{"compound": "V2Ir9Ni", "space_group": "P4/mmm", "system": "neutral Ni vacancy, 48-atom cell, from the pure elements", "method": "r2SCAN meta-GGA", "formation energy E_f [eV]": 1.7}
{"compound": "cubic Bi3 Mg4", "space_group": "I-43d", "system": "neutral magnesium-on-bismuth antisite defect, 28-atom cell, Bi-rich growth conditions", "method": "GGA-PBEsol", "formation energy E_f [eV]": 0.9}
{"compound": "rhombohedral Ga4 Ir1 Ru2 Sr1", "space_group": "R-3m", "system": "neutral strontium vacancy, 32-atom cell, chemical potentials of the pure elements", "method": "r2SCAN meta-GGA", "formation energy E_f [eV]": 3.5}
{"compound": "rhombohedral Ge1 Mg1 O6 Sc2", "space_group": "R3", "system": "neutral interstitial oxygen, 40-atom cell, chemical potentials of the pure elements", "method": "MACE-MPA-0 (machine-learned potential)", "formation energy E_f [eV]": 1.7}